Computed values

| compound | space group | method | remark | ΔH_mix relative to Cs2H2SSe (P-1) and K2H2SSe (P-1) [meV/atom] |
|---|---|---|---|---|
| Cs3KH4S2Se2 | P1 | HSE06 hybrid DFT | doubtful: it includes the strain energy of another functional's geometry | 9.972 |